{"formula": "Pt2Ge2TeSe", "sg": "P21", "case": "4 + 4 superlattice", "xc": "PET-MAD-S 1.6 (machine-learned potential)", "formation energy [eV/atom]": -0.5}
{"formula": "LaAg₂AlPb", "sg": "I4mm, no. 107", "case": "superlattice period 3 + 3", "xc": "PBEsol", "formation energy [eV/atom]": -0.3}
{"formula": "Ge2AsP", "sg": "Amm2", "case": "3 + 3 superlattice", "xc": "r2SCAN", "formation energy [eV/atom]": 0.1}
{"formula": "RbCuC2", "sg": "P42/mmc", "xc": "r2SCAN", "formation energy [eV/atom]": 0.2}
{"formula": "Ru₃As₂", "sg": "P3̄m1, no. 164", "xc": "MS-PBEl", "remark": "doubtful: it includes the strain energy of another functional's geometry", "formation energy [eV/atom]": -0.1}
{"formula": "Mo₂RuPtSi₂", "sg": "Pmc2₁, no. 26", "case": "superlattice period 1 + 1", "xc": "LDA", "remark": "doubtful: it includes the strain energy of another functional's geometry", "formation energy [eV/atom]": -0.5}
{"formula": "B1 InAs", "xc": "r2SCAN", "formation energy [eV/atom]": -0.2, "experiment": "InAs (zincblende, F-43m): formation enthalpy -57.7 kJ/mol (300 K)"}
{"formula": "HfNbCr₄", "sg": "F4̄3m, no. 216", "xc": "WC", "remark": "doubtful: it includes the strain energy of another functional's geometry", "formation energy [eV/atom]": -0.1}
{"formula": "ordered NiZn₀.₅Hg₀.₅Ga", "sg": "P4̄m2, no. 115", "case": "superlattice period 2 + 2", "xc": "PBEsol", "formation energy [eV/atom]": -0.2}
{"formula": "FeB-type TiSi", "sg": "Pnma, no. 62", "xc": "RPA@r2SCAN", "formation energy [eV/atom]": -0.7, "experiment": "formation enthalpy -39.2 kcal/mol (298 K)"}
{"formula": "TaNbGaC", "sg": "Pm, no. 6", "case": "superlattice period 1 + 1", "xc": "PBEsol", "formation energy [eV/atom]": -0.6}
{"formula": "In₃Ga₃P₄As₂", "sg": "C222, no. 21", "case": "superlattice period 2 + 2", "xc": "LDA", "remark": "doubtful: it includes the strain energy of another functional's geometry", "formation energy [eV/atom]": -0.3}
{"formula": "Ir₄CoPtNi₂", "sg": "P4̄m2, no. 115", "case": "superlattice period 2 + 2", "xc": "PET-OMat-S (machine-learned potential)", "formation energy [eV/atom]": 0.0}
{"formula": "ordered W₀.₅Mo₀.₅PBr", "sg": "P3m1, no. 156", "xc": "r2SCAN+D3(BJ)", "formation energy [eV/atom]": -0.3}
{"formula": "ScCo₂AlGa", "sg": "Cmmm, no. 65", "case": "superlattice period 1 + 1", "xc": "revTPSS", "remark": "doubtful: it includes the strain energy of another functional's geometry", "formation energy [eV/atom]": -0.3}
{"formula": "Ru₂Ni₄Al₂C", "sg": "P4/mmm, no. 123", "xc": "HSE06", "remark": "doubtful: it includes the strain energy of another functional's geometry", "formation energy [eV/atom]": -0.3}
{"formula": "Fe₃Ru", "sg": "P6₃/mmc, no. 194", "xc": "r2SCAN", "remark": "doubtful: a missing or small moment may come from starting with too little spin, or none", "formation energy [eV/atom]": 0.5}
{"formula": "Ti₂Nb₂MoCo₃", "sg": "P4mm, no. 99", "case": "superlattice period 2 + 2", "xc": "PBEsol", "formation energy [eV/atom]": -0.2}
{"formula": "Sr₃MgSe₂S₂", "sg": "P4mm, no. 99", "case": "superlattice period 4 + 4", "xc": "PET-MAD-S 1.6 (machine-learned potential)", "formation energy [eV/atom]": -2.1}
{"formula": "Y₂Co₃RuSi₂Ge₂", "sg": "Pmm2, no. 25", "case": "superlattice period 1 + 1", "xc": "r2SCAN", "remark": "doubtful", "formation energy [eV/atom]": -0.7}
{"formula": "MgPt2In", "sg": "P4/mmm", "xc": "WC", "remark": "doubtful: it includes the strain energy of another functional's geometry", "formation energy [eV/atom]": -0.7}
{"formula": "YLuGe₂", "sg": "Pbcm, no. 57", "case": "superlattice period 2 + 2", "xc": "PBEsol", "formation energy [eV/atom]": -0.9}
{"formula": "ordered TiTa₀.₅Nb₀.₅", "sg": "Pmm2, no. 25", "case": "superlattice period 1 + 1", "xc": "r2SCAN+SOC", "remark": "doubtful: it includes the strain energy of another functional's geometry", "formation energy [eV/atom]": 0.1}
{"formula": "ordered InAl₀.₅Ga₀.₅Se₃", "sg": "R3m, no. 160", "case": "superlattice period 2 + 2", "xc": "r2SCAN", "remark": "doubtful: it includes the strain energy of another functional's geometry", "formation energy [eV/atom]": -0.7}
{"formula": "WAl₅", "sg": "P6₃22, no. 182", "xc": "AM05", "remark": "doubtful: it includes the strain energy of another functional's geometry", "formation energy [eV/atom]": -0.2}
{"formula": "UCo₄Sn", "sg": "F4̄3m, no. 216", "xc": "OFR2", "formation energy [eV/atom]": -0.1}
{"formula": "antiperovskite Lu3AlC", "sg": "Pm-3m", "xc": "vdW-DF-C09", "remark": "doubtful: it includes the strain energy of another functional's geometry", "formation energy [eV/atom]": -0.5}
{"formula": "AgCuCdSnSe₄", "sg": "I4̄, no. 82", "xc": "PBEsol", "formation energy [eV/atom]": -0.3}
{"formula": "CaAuBi", "sg": "P63mc", "xc": "WC", "remark": "doubtful: it includes the strain energy of another functional's geometry", "formation energy [eV/atom]": -0.7}
{"formula": "CoIn₂", "sg": "P4/mmm, no. 123", "xc": "r2SCAN", "formation energy [eV/atom]": 0.0}
{"formula": "BaSrFeRuO₆", "sg": "F4̄3m, no. 216", "case": "superlattice period 1 + 1", "xc": "HSE06", "remark": "not the ground state", "formation energy [eV/atom]": -2.1}
{"formula": "CoNiPdInSb", "sg": "Pmm2, no. 25", "case": "superlattice period 1 + 1", "xc": "PET-OMat-S (machine-learned potential)", "formation energy [eV/atom]": -0.2}